DFT results

DFT-PBE gives ZnMg2O3 (C2/m) (-3% biaxial strain in the (010) plane) an average electron effective mass of 0.31 m_e.
DFT-r2SCAN gives VN (P63/mmc) (-1% biaxial strain in the (0001) plane) an average DOS within approximately ±0.2 eV of the Fermi level of 0.442 states/eV per atom, an average band velocity magnitude at EF of 2.758 10⁵ m/s, an energy relative to the unstrained structure of 3.568 meV per atom and an average in-plane normal stress (+ tensile, − compressive) of -6.872 GPa.
BLYP gives a sheet of CuF2 an E_vac − E_CBM of 7.02 eV.
DFT-PBE predicts that PbMg3 (P63/mmc) (remark: doubtful: it includes the strain energy of another functional's geometry) has a ΔHf of 0.00 eV per atom.